First-principles data

PdGeS2Se in C2/m, Te substituting for S (2-fold site), 1 in 12 by LDA => calculated largest gap near E_F 0.782 eV, calculated HOMO-LUMO gap 0.782 eV
MgGeNb2O8 in Cm, neutral O monovacancy (site 6 of 8), 36-atom cell by HSE06 => calculated largest gap near E_F 3.052 eV, calculated HOMO-LUMO gap 3.052 eV
Ca2NH in Fd-3m, neutral N vacancy, 32-atom cell by LDA => calculated largest gap near E_F 0.766 eV, calculated HOMO-LUMO gap 0.000 eV
Rb2KAg3Sb2 in R-3m, neutral Rb-on-K antisite defect, 32-atom cell by HSE06 => calculated largest gap near E_F 1.833 eV, calculated HOMO-LUMO gap 1.833 eV
beta-V2O5 by r2SCAN => calculated largest gap near E_F 1.807 eV, calculated HOMO-LUMO gap 1.807 eV; vs expt.: V2O5 (orthorhombic, Pmmn): optical gap 2.2 eV (single crystal, optical absorption edge)
V2IrCoSi2 in Pm, neutral vanadium monovacancy (site 4 of 8), 48-atom cell by r2SCAN => calculated largest gap near E_F 0.309 eV, calculated HOMO-LUMO gap 0.080 eV
Mg3BN3 in P63/mmc, Ti-on-Mg substitution (3-fold site), 1 in 24 by B1WC (remark: doubtful: the moment doesn't fit the electron count, so bands are partly filled on this k-mesh) => calculated largest gap near E_F 1.253 eV, calculated HOMO-LUMO gap 0.000 eV, total magnetic moment per cell 1 μB, largest local magnetic moment (spin contribution) 0.782 μB
BeZn3Se4 in P-43m by HSE06 => calculated largest gap near E_F 3.004 eV, calculated HOMO-LUMO gap 3.004 eV
CaTeO4 in Pbcn, Y-on-Ca substitution, 1 in 8 by HSE06 (remark: doubtful: the cell isn't fully relaxed) => calculated largest gap near E_F 4.076 eV, calculated HOMO-LUMO gap 0.000 eV
GeSi5 in C2, neutral Si-on-Ge antisite, 48-atom cell by r²SCAN0 => calculated largest gap near E_F 1.902 eV, calculated HOMO-LUMO gap 1.902 eV
RuPS in P21/c by DSH+SOC => calculated largest gap near E_F 1.185 eV, calculated HOMO-LUMO gap 1.185 eV
MnZn2WO6 in R3, neutral interstitial F, 40-atom cell by HSE06 (remark: not the ground state) => calculated largest gap near E_F 1.871 eV, calculated HOMO-LUMO gap 1.871 eV, total magnetic moment per cell 19 μB, largest local magnetic moment (spin contribution) 4.406 μB